- TiAl3 (I4/mmm), Os on Al's site, the lowest of the inequivalent sites: optB86b-vdW on r2SCAN geometries (remark: not checked against measurements) solution energy (against bulk Os and bulk Al) 0.54 eV